{"formula": "CH3OH* → CH3O* + H* on ethylbenzene-precovered Ru(0001) (1.3 molecules/nm²)", "case": "1.59 nm² cell, PhEt: ethylbenzene", "xc": "harmonic transition-state theory on RPBE//rev-vdW-DF2", "remark": "any barrier to entering the layer is left out", "common logarithm of the reaction probability per surface collision from the gas phase at 300 °C, layer blocking not included": -8.8}
{"formula": "MoOCl4* dissociation to MoOCl3* + Cl* on Cl/Mo(110) with an initial coverage of 8.0 Cl atoms/nm²", "case": "1.12 nm² cell", "xc": "harmonic transition-state theory on rev-vdW-DF2", "remark": "this method missed its lab check on clean surfaces' barriers; the layer rearranges into a higher form than its reference, and a lower one may exist; any barrier to entering the layer is left out; only an estimate, as no saddle converged; may be too fast, as any rise to the separated fragments isn't counted", "common logarithm of the reaction probability per surface collision from the gas phase at 300 °C, layer blocking not included": 0.0}